First-principles data

## hexagonal W₂MoSe₂S₄ (No. 187), selenium-site fluorine, in the growth limit that most favours this defect
r²SCAN+rVV10 with HSE06 band edges results
defect formation energy E^f for a mid-gap Fermi level: 1.02 eV